Calculated properties

Hf13Ti26C26N (P-3), no spin; r2SCAN; density: 7.59 g/cm³; cohesive energy: 7.07 eV/atom; states at Fermi level: 0.55 per eV per atom